First-principles data

[r²SCAN] TiN (space group Fm3̄m, No. 225), under [110] uniaxial compressive stress (remark: past the first instability in r2SCAN): bond distance r_Ti–N (bond stretched most by the load, compressive strain 20%) = 2.117 Å, bond distance r_Ti–N (bond stretched most by the load, compressive strain 22%) = 2.123 Å, bond distance r_Ti–N (bond stretched most by the load, compressive strain 23%) = 2.132 Å, bond distance r_Ti–N (bond stretched most by the load, compressive strain 23.5%) = 2.135 Å, bond distance r_Ti–N (bond stretched most by the load, compressive strain 24%) = 2.139 Å, bond distance r_Ti–N (bond stretched most by the load, compressive strain 25.1%) = 2.148 Å